Calculated properties

Q: What does HSE06 give for hydrogen in an interstitial position in greenockite (CdS) (remark: a charge may not be stable)?
A: The (+1/−1) thermodynamic transition level above the valence band edge is 2.16 eV and the (+1/−1) thermodynamic transition level below the conduction band edge is 0.07 eV.

Q: What does B2GP-PLYP-D3(BJ)//ωB97X-D3(BJ) give for gaseous MoCpCl(CO) (name: carbonylchloro(cyclopentadienyl)molybdenum) (remark: not checked against measurements)?
A: The vertical ionisation energy (VIE) is 7.32 eV, the EA_vert is 1.42 eV, the adiabatic EA is 1.73 eV and the vertical detachment energy of the anion is 2.03 eV.